DFT results

When ordered CdSe0.5Te0.5 [R3m, No. 160] (biaxial ε_∥ = -1%, (0001) plane) is calculated with PET-MAD-S 1.6+D3(BJ) (machine-learned potential), the energy relative to the unstrained cell is 1.516 meV/atom and the mean in-plane stress, positive in tension is -0.764 GPa.
When 2H-PbI2 [P-3m1, No. 164] ((0001)-plane biaxial strain: -2.25%, cell clamped out of plane) is calculated with LDA, the energy relative to the unstrained cell is 5.470 meV/atom and the mean in-plane stress, positive in tension is -1.046 GPa.
We ran PBEsol on ordered W0.5Mo0.5O3 [P21, No. 4] ((001)-plane biaxial strain: -3%, cell clamped out of plane) and found that its energy relative to the unstrained cell is 15.08 meV/atom and its mean in-plane stress, positive in tension is -6.099 GPa.
When GaAlNP [P3m1, No. 156] (biaxial ε_∥ = +2%, (0001) plane) is calculated with PBEsol, the energy relative to the unstrained cell is 8.631 meV/atom and the mean in-plane stress, positive in tension is 4.539 GPa.
We ran GFN1-xTB (tight binding) on rock-salt TiN [Fm-3m, No. 225] (+1.6% [111] uniaxial strain) and found that its energy relative to the unstrained cell is 2.056 meV/atom and its uniaxial stress, positive in tension is 4.253 GPa.
We ran GFN1-xTB (tight binding) on ordered Si0.5Sn0.5 [Cm, No. 8] ((001)-plane biaxial strain: +2%, cell clamped out of plane) and found that its energy relative to the unstrained cell is 9.846 meV/atom and its mean in-plane stress, positive in tension is 2.670 GPa.
When ordered Sn0.5Si0.5O2 [Cmmm, No. 65] (biaxial ε_∥ = -2%, (001) plane) is calculated with PBEsol, the energy relative to the unstrained cell is 11.52 meV/atom and the mean in-plane stress, positive in tension is -9.101 GPa.
We ran CHGNet 0.3.0 (machine-learned potential) on LiCr2InF8 [I422] (+2.4% biaxial strain in the (001) plane) and found that its energy relative to the unstrained cell is 4.014 meV/atom and its mean in-plane stress, positive in tension is 1.920 GPa.
We ran RPBE on CuPt-ordered Ga2PAs [R3m] (+2.25% biaxial strain in the (0001) plane) and found that its energy relative to the unstrained cell is 10.37 meV/atom and its mean in-plane stress, positive in tension is 3.094 GPa.
We ran LDA on ordered Zn0.5Hg0.5Te [R3m, No. 160] (biaxial ε_∥ = +1%, (0001) plane) and found that its energy relative to the unstrained cell is 1.667 meV/atom and its mean in-plane stress, positive in tension is 0.864 GPa.
We ran MACE-MPA-0 (machine-learned potential) on TaW2Mo intermetallic [P2/m, No. 10] (biaxial ε_∥ = +1.5%, (001) plane) and found that its energy relative to the unstrained cell is 10.28 meV/atom and its mean in-plane stress, positive in tension is 6.497 GPa.
When ordered Si0.5Ge0.5 [Imm2, No. 44] (biaxial ε_∥ = -1.5%, (001) plane) is calculated with PBEsol, the energy relative to the unstrained cell is 4.794 meV/atom and the mean in-plane stress, positive in tension is -2.298 GPa.
When β-LiGaO2 (biaxial ε_∥ = +0.5%, (010) plane) is calculated with PET-OMat-S (machine-learned potential), the energy relative to the unstrained cell is 0.293 meV/atom and the mean in-plane stress, positive in tension is 0.815 GPa.
When rutile SnO2 [P42/mnm, No. 136] (+3% axial strain along [001] at fixed cross-section) is calculated with PBEsol, the energy relative to the unstrained cell is 12.36 meV/atom and the uniaxial stress, positive in tension is 10.87 GPa.
When ε-CoSi (biaxial ε_∥ = -4.5%, (001) plane) is calculated with PBEsol, the energy relative to the unstrained cell is 66.78 meV/atom and the mean in-plane stress, positive in tension is -23.77 GPa.
When ZnHgI4 [P-4m2] (-0.8% uniaxial strain along [100]) is calculated with PBE+D3(BJ), the energy relative to the unstrained cell is 0.239 meV/atom and the uniaxial stress, positive in tension is -0.254 GPa.